Simulation summary

r²SCAN gives Ba3Ta4O12 (space group P4/mmm) a ΔHf of -3.2 eV/atom.
r²SCAN+rVV10 predicts that KMgTeCl (space group P2₁/c) has a ΔHf of -1.6 eV/atom.
r²SCAN+rVV10 gives rock-salt BaS (space group Fm3̄m) a ΔHf of -2.4 eV/atom. When it is measured, the formation enthalpy is -460 kJ/mol (298 K).
r²SCAN predicts that Sc2Ta2W3Re2 (space group I4/mmm) has a ΔHf of -0.2 eV/atom.
r²SCAN gives Sc₈C₃O₆ (space group P3̄1m) a ΔHf of -2.6 eV/atom.
r²SCAN predicts that BaTa4O6 (space group P4/mmm) has a ΔHf of -2.7 eV/atom.
HSE06 predicts that orthorhombic Cu₂GeSe₃ (space group Imm2) has a ΔHf of -0.4 eV/atom. In experiments on it, the formation enthalpy is -174.5 kJ/mol (298 K, EMF).
r²SCAN predicts that NiPtBe₂ (space group Fm3̄m) has a ΔHf of -0.7 eV/atom.